First-principles data

According to SevenNet-l3i5 (machine-learned potential), a substitutional iron impurity at the vanadium site in LiVSe$_2$ in R3m (1/7 substitution) has a substitutional energy of 1.41 eV. According to HSE, Cu substituting for Ag in LaY4Ag in P4/mmm (1 in 4) has a near-Fermi-level density of states (DOS, window half-width ≈ 0.4 eV) of 1.146 states/eV per atom. According to optB88-vdW, a neutral native lanthanum interstitial in La$_8$As$_5$S$_3$ in R-3m (supercell size: 32 atoms, reference: pure elements) (remark: doubtful: it includes the strain energy of another functional's geometry) has a defect formation energy of 4.57 eV. At the GGA-PBEsol level, a (010) slab of LiCaGaN$_2$ in P2$_1$/c (3.4 Å thick film) shows a calculated E$_{gap}$ of 1.38 eV. At the vdW-DF2 level, a substitutional silver impurity at the indium site (6-fold site) in Sr$_2$In in P31m (1/9 substitution) shows a near-Fermi-level density of states (DOS, window half-width ≈ 0.4 eV) of 0.941 states/eV per atom. According to GGA-PBEsol, a substitutional tin impurity at the germanium site (5-fold site) in LaCoGe$_3$ in I4mm (1/15 substitution) has a substitutional energy of 0.58 eV. According to HSE, a substitutional indium impurity at the gold site in Ca$_2$Pd$_3$AuSi$_4$ in P-4m2 (1/4 substitution) has a near-Fermi-level density of states (DOS, window half-width ≈ 0.4 eV) of 0.353 states/eV per atom. At the GGA-PBEsol level, Rb$_2$IrO$_2$F$_4$ in C2/m (remark: without LO-TO splitting) shows a highest Γ-point phonon frequency of 842 1/cm.